Calculated properties

| crystal | symmetry | theory | result |
|---|---|---|---|
| AgCo₄Nb | F-43m | r2SCAN | magnetic moment per atom 0.97 μB/atom |
| Ga₃Au₄AgSr₂ | P-4m2 | r2SCAN | DOS at EF with SOC 0.41 per eV per atom |
| C₂H₇N₄SBr | P-1 | r2SCAN+rVV10 | theoretical smallest direct gap 3.62 eV |
| 1T-TiSe₂ | P-3m1 | r2SCAN+rVV10 | reflectivity (450 nm) 30 %; reflectivity (550 nm) 34 %; reflectivity (633 nm) 50 %; reflectivity (650 nm) 51 % |
| Eu₂SiSe₄ | P2₁/m | r2SCAN+rVV10 | Si-site Vzz 0.42 ×10²¹ V/m²; EFG asymmetry parameter η at the Si site 0.06 |
| Ru₃FeSc₂ | R-3m | r2SCAN | formation enthalpy -0.36 eV/atom |
| Pt₄La₂P₃ | I-4m2 | r2SCAN | real permittivity ε′ at 633 nm 5.2; imaginary part of the dielectric function at 633 nm 15 |
| Cu₄Hf₃Si₆ | I4/mmm | r2SCAN | N(EF) 0.21 per eV per atom |
| Al₄GaPt₃Sr₂ | P-4m2 | r2SCAN | V/N 20.0 Å3/atom |
| AlPd₅Te | P4/mmm | r2SCAN | ħω_p (intraband, unscreened) 3.37 eV; −ε1/ε2 at 633 nm 0.54; αs (opaque sample) 36 %; T_lum (film thickness 10 nm) 23 %; spectral width of the indefinite-permittivity range 0.00 eV; interband ε2 averaged over 800–2500 nm 46 |
| Ni₂Ca₃ | R-3 | r2SCAN | worst-axis ρ0λ 42.3 ×10⁻¹⁶ Ω m² |
| Ga₂Ag₃Ca | Cmmm | r2SCAN | imaginary dielectric function ε2 (interband only) at 3 eV 8.8; imaginary dielectric function ε2 (interband only) at 5 eV 4.7 |
| SnCo₂Sc₆ | Immm | r2SCAN | average Bader charge of Sc 1.17 e; average Bader charge of Co -2.36 e; average Bader charge of Sn -2.29 e |
| Ca3CuAl3Sn2 | P-62m | r2SCAN | imaginary dielectric function ε2 (interband only) at 3 eV 14; imaginary dielectric function ε2 (interband only) at 5 eV 5.4 |
| Co4SnSe8 | F-43m | r2SCAN | B0 68 GPa |
| Er(ClO4)3 | P63/m | r2SCAN | Cl–O nearest-neighbor distance 1.40 Å; Er–O nearest-neighbor distance 2.32 Å |